Simulation summary

formula	symmetry	system	functional	remark	result
near-interface P_Si at a Si dangling-bond site (C_3 back-bonds) in the Al2O3 on 4H-SiC(0001) system	-	0.9 Å into the 4H-SiC from interface 1, the Si face, (0001), of 4H-SiC against Al2O3	r²SCAN	one site in one model; not checked against measurements	passivation reaction energy (negative if exothermic) exchanging atoms with black P and Si (Fermi level at mid-gap of 4H-SiC) -0.28 eV
MoN	Pnma	vanadium diffusing by the vacancy mechanism, on Mo's site, paired with a vacancy of Mo, axes b < c < a	PBEsol on r²SCAN geometries	-	magnetic moment of V in the lowest-energy state 0 μB
ZrC	Fm-3m	chromium impurity atoms dissolved, rich limits set by the pure elements or spontaneous vacancies, ignoring other compounds	optB86b-vdW on r²SCAN geometries	the same calculation in r2SCAN missed its lab check; this route is in doubt	activation energy for Zr-vacancy-mediated diffusion at equilibrium under Zr-rich conditions, referenced to the most stable site 11.30 eV; equilibrium E_a for Zr-vacancy-assisted diffusion from the ground-state site, C-rich 10.11 eV
H-saturated Si0.5Ge0.5(100)-(2×1) with one H per dimerized surface atom	-	band of the antisymmetric deformation of CH3 bonded to N (the lower in wavenumber of 2 such; 2 modes per cell) at the reacting site after the step Si-H* + Hf(NEtMe)4 → Si-Hf(NEtMe)3* + HNEtMe, 1.2 nm² cell	PBEsol	not checked against measurements; one random arrangement of the alloy; the product may have lower forms	IR band intensity per simulation cell (electric field along the surface normal) 2.8 km/mol
hexagonal La2O3	P-3m1	N on O's site, net spin 0 μB at charge +1 and 1 μB at charge 0, in a metastable form at charge 0	DD-r²SCAN	one charge is never the lowest (negative U); the host also self-traps holes; such values missed their lab check	vertical transition energy for radiative hole capture, initial charge state 0 3.61 eV; vertical valence-band-to-defect transition energy, initial charge +1 5.92 eV
W(110), with half a layer of O in threefold hollows (2×1)	-	Cl atom (in Cl3Hf; bonded to Hf, and to W of the surface) of reacted HfCl4 (split into Cl3Hf (on O and W) and Cl (on W)), coverage 0.88 per nm²	r²SCAN ΔSCF on r²SCAN+rVV10 geometries	its lab check passed, but had no case like this; other products may be lower	BE(Cl 2p3/2) relative to the Fermi edge with single-line experimental calibration 199.02 eV
rock-salt MgO	-	Pb on the Mg site, charge +2, atom: Mg with 6 O at 2.04 to 2.17 Å, 3.1 Å from the defect	HSE06 ΔSCF on r²SCAN geometries	such values missed their lab check, which had only other elements; the frozen core may make Mg's shifts 10 to 20% too large	ΔE_B(Mg 2p) relative to the perfect crystal 0.90 eV
amorphous In-Zn-O with In:Zn = 1:2	-	Zn atom (bonded to 4 O; 2.38 Å from the defect) at interstitial H (charge +1; as a hydroxyl; nearest metals Zn at 2.3 Å, Zn at 2.4 Å, Zn at 2.6 Å, Zn at 2.6 Å and Zn at 2.6 Å)	r²SCAN	such values missed their lab check; a learned potential made the glass; the sign means little, as η is near 1	⁶⁷Zn NQCC (C_Q) 15.2 MHz; asymmetry parameter η of the electric field gradient tensor 0.96
lone Mg adatom on stepped Cu(111) at the B step (triangular microfacet)	-	-	transition-state theory on r²SCAN+rVV10	this method missed its lab check on barriers	step-down hop rate per path at 25 °C 71000 s⁻¹; step-down hop rate per path at 100 °C 2.3e+06 s⁻¹; step-down hop rate per path at 250 °C 1.2e+08 s⁻¹; step-down hop rate per path at 400 °C 1.1e+09 s⁻¹
Cl/Si(100)-(2×1) with Cl-Si-Si-Cl dimers	-	etch step (*Si)2(*SiCl)SiCl + ClF(g) → (*Si)2SiClF + *SiCl2 (ClF breaking the Si-Si dimer bond), 1.18 nm² cell	r²SCAN+rVV10	this method missed its lab check on barriers; a lower path may exist; for an etchant aimed at that atom, though a free one may go elsewhere; the molecule's second half may instead land elsewhere or escape	backward barrier 4.19 eV
diamond-cubic Ge	Fd-3m	C-vacancy complex, at the measured lattice, charge -3, spin 1/2, about Cs symmetry, nucleus: Ge with 4 Ge at 2.45 to 2.49 Å, 3.54 Å from the atom with the most spin, mean of 2 alike	r²SCAN on HSE06 geometries	-	spin-up minus spin-down electron count in the atom's Voronoi cell 0.042 electrons
TaAs	I41md	free-standing 0.59 nm thick (001) film, 4 atomic layers, unlike faces with the top one Ta-terminated, with 8.4 O atoms/nm² adsorbed in an ordered layer on the top face, 300 K, current along the more conductive in-plane <100> axis	r²SCAN	not checked against measurements; for the clean film: magnetic here, unlike the bulk, perhaps spuriously	ballistic conductance relative to the clean film along the same crystal direction 1.23
β-Si3N4	P63/m	vacancy of N next to interstitial H, on the N site with 3 Si neighbours at a mean 1.74 Å, net spin 1 μB at charge -1 and 0 μB at charge -2, in a metastable form at charge -2	HSE06	one charge is never the lowest (negative U); such values missed their lab check	E_rel (q = -1, from the q = -2 geometry) 1.05 eV; HR factor, q = -1, starting at the q = -2 geometry 18; effective phonon energy ħΩ in charge state -1, along the -1/-2 configuration coordinate 50 meV; E_rel (q = -2, from the q = -1 geometry) 1.11 eV; HR factor, q = -2, starting at the q = -1 geometry 18; effective phonon energy ħΩ in charge state -2, along the -1/-2 configuration coordinate 54 meV
amorphous In-Ga-Zn oxide (In:Ga:Zn = 5:1:6)	-	O atom (bonded to 2 In and 1 Zn; to 3 In and 1 Zn without the defect; 2.94 Å from the defect) at an O vacancy holding one H (charge +1; as H on metal; the missing O was bonded to 1 In and 2 Zn; nearest metals Zn at 1.9 Å, Zn at 2.0 Å, In at 2.3 Å, Zn at 2.8 Å and Zn at 3.1 Å)	LAK on r²SCAN geometries	such values missed their lab check; a learned potential made the glass; includes a lasting rearrangement of the glass	C_Q (e²qQ/h) of ¹⁷O 2.20 MHz
uncovered (111) face of CoSi2 with a terminal silicon–cobalt–silicon trilayer	-	C atom (in CH3; bonded to 3 H, and to Si of the surface) of reacted AlMeCl2 (split into AlCl2 (on Co) and CH3 (on Si)), coverage 0.91 per nm²	PBEsol ΔSCF on r²SCAN+rVV10 geometries	its lab check passed, but had no case like this; other products may be lower	BE(C 1s) relative to the Fermi edge with single-line experimental calibration 283.11 eV
wurtzite GaN	P63mc	In on Ga's site next to Li on Ga's site, charge 0, spin 1, about C1 symmetry, nucleus: Ga with 4 N at 1.93 to 1.95 Å, 3.32 Å from the atom with the most spin	HSE06	the isotropic part lacks core polarization	smallest-magnitude principal value of the ⁶⁹Ga hyperfine tensor -48.3 MHz; middle principal value of A(⁶⁹Ga) by magnitude -49.6 MHz; principal value of A(⁶⁹Ga) with the greatest magnitude -51.0 MHz
bromellite (BeO)	-	F on the O site complexed with an O vacancy, charge -1, atom: Be with 2 O at 1.80 Å and 4 Be at 2.11 to 2.21 Å, 1.1 Å from the defect	r²SCAN ΔSCF	such values missed their lab check, which had only other elements	ΔE_B(Be 1s) relative to the perfect crystal -3.27 eV
amorphous In-Ga-Zn oxide (In:Ga:Zn = 5:1:3)	-	O atom (bonded to 2 In and 1 Zn; 2.95 Å from the defect) at an O vacancy (charge +2; the missing O was bonded to 1 In and 3 Zn; nearest metals Zn at 2.2 Å, In at 2.2 Å, Zn at 2.3 Å, Zn at 2.3 Å and In at 2.8 Å)	LAK on r²SCAN geometries	such values missed their lab check; a learned potential made the glass	C_Q (e²qQ/h) of ¹⁷O 4.20 MHz
4H-SiC	-	Be on the Si site complexed with Ti on the Si site, on the hexagonal site of Si and the quasi-cubic site of Si, net spin 1 μB at charge -1 and 0 μB at charge -2	HISS	such values missed their lab check	E_rel (q = -1, from the q = -2 geometry) 0.64 eV; HR factor, q = -1, starting at the q = -2 geometry 11; effective phonon energy ħΩ in charge state -1, along the -1/-2 configuration coordinate 55 meV; E_rel (q = -2, from the q = -1 geometry) 0.90 eV; HR factor, q = -2, starting at the q = -1 geometry 12; effective phonon energy ħΩ in charge state -2, along the -1/-2 configuration coordinate 74 meV
amorphous InGaZnO_x (In/Ga/Zn molar ratio 1/1/4)	-	O atom (bonded to 4 Zn at 1.95 to 2.02 Å), defect-free, quenched sample 5	r²SCAN with semicore states	such values missed their lab check; a learned potential made the glass; the sign means little, as η is near 1	C_Q (e²qQ/h) of ¹⁷O 1.71 MHz
alpha-Al2O3	R-3c	Ni on the Al site, charge 0, spin 1/2, about C1 symmetry, nucleus: O with 3 Al at 1.84 to 1.94 Å and 1 Ni at 1.94 Å, 1.94 Å from the atom with the most spin	HSE06	the sign means little, as η is near 1	C_Q(¹⁷O) -3.29 MHz; η_Q 0.99
amorphous HfO2 with 6.7 F per nm²	-	surface Hf atom (bonded to 4 O and 2 F, and to F of the adsorbate; 3.3 Å below the adsorbate-free surface's top heavy atom) beside intact adsorbed MoF6, coverage 0.84 per nm²	PBEsol ΔSCF on r²SCAN+rVV10 geometries	its lab check passed, but had no case like this; one small patch, and a learned potential made the glass; the surface is metastable, as it has a lower form; a bond of the surface opens; less sure for a transition metal in a compound	Hf 4f7/2 CLS relative to the substrate component 0.75 eV
diffusion of the Si self-interstitial along the coincidence interface of Si-terminated NiSi2(111) with N-terminated TiN(111)	-	matched at 7:12 surface cells, rotated by 10.9°, TiN strained by -2.8% and -2.8%	RPBE	the same calculation in r2SCAN missed its lab check; an idealized interface; the defect's lowest form includes an antisite, and might come apart	ΔE_seg (reference: same defect in bulk NiSi2, negative = segregation favored) -3.33 eV
amorphous SiO2 with 4.1 OH per nm²	-	band of the N-C stretch of CH2 bonded to C and N (mixed with the rock of CH3 bonded to C; C-C stretch of CH3 bonded to C; the lower in wavenumber of 2 such; one mode per cell) at the reacting site before the step (O)2Hf(NEtMe)2* + H2O → (O)2Hf(NEtMe)(OH)* + HNEtMe (earlier: Hf(NEtMe)4 binds at O-H and loses NEtMe as HNEtMe, then the grafted group loses NEtMe as HNEtMe to another O-H), 1.5 nm² cell	PBEsol	one small patch, and a learned potential made the glass	average length of the stretching bonds 1.451 Å
elementary step *TiF4 → *TiF3 + *F on Si-terminated C54-TiSi2(111) in the presence of 3.7 preadsorbed N(CH3)2 per nm²	-	1.36 nm² cell	harmonic transition-state theory on optB88-vdW//rev-vdW-DF2	the same calculation in rev-vdW-DF2 missed its lab check on clean surfaces' barriers; the saddle has no imaginary mode on a rigid slab; the surface itself rearranges; the layer rearranges into a higher form than its reference, and a lower one may exist; may be too fast, as any rise to the separated fragments isn't counted	base-10 logarithm of the forward reaction rate constant in s⁻¹ at 200 °C 6.8; base-10 logarithm of the forward reaction rate constant in s⁻¹ at 300 °C 7.3; base-10 logarithm of the forward reaction rate constant in s⁻¹ at 400 °C 7.7; log10(reaction probability per collision from the gas) at 300 °C, site blocking by the layer ignored -3.0
second transition state in the aqueous oxidation of the Ga-P bond of GaCl2(H2O)-PH2 (a cluster model of GaP) by H2O2	-	3 further explicit waters, etchant at 1 mol/L, multistep oxidation; at this point: Ga-O forms and 3 H transfers	B3LYP-D4/C-PCM	-	distance between the central Ga and the leaving P 2.489 Å; imaginary frequency magnitude 618 cm-1; Ga···O distance for the bond being formed 2.044 Å; angle of the bond being formed to the leaving-group bond 81 °
C	Fd-3m	substitutional Ag, charge 0, spin 3/2, about Td symmetry, nucleus: C with 4 C at 1.52 to 1.54 Å, 5.06 Å from the atom with the most spin, mean of 12 alike	DD-PBE0 on HSE06 geometries	-	isotropic ¹³C hyperfine coupling constant 2.13 MHz; dipolar part of the ¹³C hyperfine interaction, (A∥ − A_iso)/2 0.46 MHz; spin-up minus spin-down electron count in the atom's Voronoi cell 0.008 electrons
gaseous Zn(MeCp)2	-	name: bis(methylcyclopentadienyl)zinc	G0W0@ωB97X-D3(BJ)//ωB97X-D3(BJ)	not checked against measurements	IE of occupied level 20, numbered from the top with degenerate levels merged 17.0 eV; IE of occupied level 21, numbered from the top with degenerate levels merged 17.2 eV; IE of occupied level 22, numbered from the top with degenerate levels merged 17.7 eV; IE of occupied level 23, numbered from the top with degenerate levels merged 18.1 eV; IE of occupied level 24, numbered from the top with degenerate levels merged 20.9 eV; IE of occupied level 25, numbered from the top with degenerate levels merged 21.5 eV
reaction HF* + O* → OH* + F* on Al/Cu-terminated η2-CuAl(001) (axes b < c < a)	-	-	RPBE//rev-vdW-DF2	-	reaction barrier referenced to the separately adsorbed reactants 0.09 eV
interstitial H near the HfO2/Si(001) interface	-	0.1 Å into the amorphous HfO2 from interface 2, the lower (001) face of Si against HfO2, bonded to 2 Si at charge +1, bonded to 1 Si at charge -1	HSE06	one site in one model; a metastable level; its rebonding leaves an atom further out short of a bond; this method missed its lab check; includes rebonding	configuration-coordinate difference ΔQ between the 0 and -1 charge states 7.4 amu^½ Å
vapor-phase ligand metathesis of Mo(CH3)2F4 with Al(CH3)3 giving Mo(CH3)3F3 and Al(CH3)2F	-	-	PBE0-D3(BJ)//ωB97X-D3(BJ)	not checked against measurements	ΔH_rxn at 298 K -66.3 kJ/mol
a free-standing (111) film of 6 cation layers cut from polar orthorhombic (Pca21) ZrO2	-	polar axis c, with 1 × (OH⁻ added on the positive face and H⁺ added on the negative face), doped with 2 Y for Zr and 1 O vacancy per 46 Å² cell, dopants in the middle layers	r²SCAN+rVV10	not checked against measurements	mean effective co-ordination number of yttrium 7.65; mean yttrium bond length ⟨d⟩ 2.335 Å; average Bader charge of Y 2.26 e; smallest yttrium–yttrium spacing 3.66 Å; closest Y-to-O-vacancy distance 3.46 Å; bond-vector change averaged over bonds far from the dopants 0.15 Å